compound; case; functional; remark; quadrupole coupling C_Q of ¹⁷O [MHz]
non-crystalline InGaZnO₄; O atom (bonded to 1 Ga and 2 Zn at 1.83 to 1.98 Å), pristine, quenched model 7; LAK on r2SCAN geometries; "such values missed their lab check; a learned potential made the glass"; 2.43